Simulation summary

| Compound | Symmetry | Functional | Degree of elongation of the equilibrium particle shape | Degree of flatness of the equilibrium particle shape | Weighted surface energy of the Wulff shape [J/m²] | 5 nm particle formation energy [eV atom⁻¹] | Equilibrium morphology sphericity |
|---|---|---|---|---|---|---|---|
| Co3Ir2 | C2/m, monoclinic | r2SCAN | 1.04 | 1.03 | 2.239 | 0.295 | 0.92 |